Calculated properties

[r²SCAN] Ta3C (space group R-3m, No. 166): colour parameter L* = 75, color coordinate a* = 2, yellowness (b*) = -1, CIE 1976 a,b chroma = 2
[r²SCAN] Ba2Mg3AgGe4 (space group P-4m2, No. 115): electron occupation of the 5p subshell per barium atom = 6.0, band center ε_5p − EF of occupied Ba states = -13.45 eV, electron occupation of the 4d subshell per silver atom = 9.8, band center ε_4d − EF of occupied Ag states = -4.62 eV, electron occupation of the 4s subshell per germanium atom = 1.7, band center ε_4s − EF of occupied Ge states = -8.06 eV
[r²SCAN] LiAc2PdO6 (space group P21/c, No. 14): electron occupation of the 2p subshell per oxygen atom = 4.8, band center ε_2p − EF of occupied O states = -2.01 eV
[r²SCAN] Ca3Au4Al2 (space group C2/m): electron occupation of the 5d subshell per gold atom = 9.7, band center ε_5d − EF of occupied Au states = -4.99 eV, electron occupation of the 3p subshell per aluminum atom = 2.7, band center ε_3p − EF of occupied Al states = -2.80 eV
[r²SCAN] Na2AgAsO4 (space group Pmn21, No. 31): electron occupation of the 4d subshell per silver atom = 9.9, occupied Ag 4d band center relative to the valence band maximum = -1.36 eV, electron occupation of the 4s subshell per arsenic atom = 0.5, occupied As 4s band center relative to the valence band maximum = -8.45 eV, electron occupation of the 4p subshell per arsenic atom = 1.2, occupied As 4p band center relative to the valence band maximum = -4.98 eV
[r²SCAN] Na3BiO3 (space group I-43m, No. 217): r2SCAN band gap without spin-orbit coupling = 3.42 eV
[r²SCAN] gamma-tungsten(VI) oxide: average Bader charge of W = 3.18 e, average Bader charge of O = -1.06 e
[r²SCAN] Mg3Zr (space group P4/mmm, No. 123): cell volume per atom = 22.2 Å3/atom
[r²SCAN] LaPd2SnSb (space group P4/nmm, No. 129) (remark: metallic, and in good metals electrons carry most of the heat): Pugh's ratio B/G = 3.24, longitudinal sound velocity = 4.06 km s⁻¹, transverse sound velocity = 1.90 km s⁻¹, mean acoustic wave velocity = 2.14 km s⁻¹, Debye temperature θD = 225 K, minimum lattice thermal conductivity = 0.55 W/m-K
[r²SCAN] Rh2GeP (space group P21/c, No. 14): reflectance at a wavelength of 450 nm = 49 %, reflectance at a wavelength of 550 nm = 52 %, reflectance at a wavelength of 633 nm = 52 %, reflectance at a wavelength of 650 nm = 52 %
[r2SCAN+U shifted to the HSE06 gap] Ca2CoF6 (space group P21/c, No. 14): refractive index at 589 nm at 7° to the c axis = 1.46, refractive index along the b axis at 589 nm = 1.48, refractive index at 589 nm nearly normal to the bc plane = 1.48
[HSE06] NaNb6O15F (space group Amm2): calculated smallest direct gap = 3.65 eV, calculated Eg (with SOC) = 3.02 eV
[r²SCAN] NH4GdP4O12 (space group C2/c, No. 15): effective density of states in the valence band at room temperature = 1.1e+21 per cm³, separation of the two highest valence bands in the VBM spin channel = 0.00 eV, absolute energy difference between the majority- and minority-spin VBMs = 0.00 eV
[r²SCAN] MgNi2Cu3 (space group P6/mmm): colour parameter L* = 77, color coordinate a* = 4, yellowness (b*) = -5, CIE 1976 a,b chroma = 6
[r²SCAN] YMg14Al (space group Amm2, No. 38): resistivity–mean free path product along the worst axis = 28.3 ×10⁻¹⁶ Ω m²
[r²SCAN] NiAuBi (space group F-43m, No. 216): Ni 3d partial density of states at the Fermi level per eV per Ni atom = 0.54, Au 5d partial density of states at the Fermi level per eV per Au atom = 0.11, Bi 6s partial density of states at the Fermi level per eV per Bi atom = 0.023, Bi 6p partial density of states at the Fermi level per eV per Bi atom = 0.44
[r²SCAN] Rb4LaNp3O12 (space group Im-3m, No. 229): magnetic moment = 0.00 μB per atom
[r2SCAN+U] FeGaF5 (space group C2/m, No. 12): 46 component of the elastic stiffness tensor in Voigt notation = -3.2 GPa
[r2SCAN+rVV10] Rb2Li2US4 (space group C2/m, No. 12): average Bader volume of Rb = 27.8 Å³, average Bader volume of Li = 3.5 Å³, average Bader volume of U = 19.7 Å³, average Bader volume of S = 34.2 Å³
[r²SCAN] Li3Pu3SnS8 (space group R-3m): electron occupation of the 3p subshell per sulfur atom = 4.7, band center ε_3p − EF of occupied S states = -3.07 eV
[r²SCAN] GdPt4In (space group F-43m, No. 216): normalized volume derivative of the magnetic moment, (V/M)(dM/dV) = 0.04, bulk modulus = 176 GPa
[r²SCAN] ScMgIr (space group I4mm), 193Ir Mössbauer spectrum: Ir Mössbauer isomer shift with respect to iridium metal = 0.95 mm/s
[r²SCAN] FeRh4PdGa2 (space group P4/mmm, No. 123): absolute value of eQV_zz/h at the palladium nucleus = 67.4 MHz, highest nuclear quadrupole resonance frequency of palladium = 20.2 MHz
[r2SCAN+rVV10] PbSn2Se2S (space group Fmm2): a-axis hole effective mass = 0.14 m0, hole effective mass along the c axis = 0.16 m0, hole effective mass along b = 0.42 m0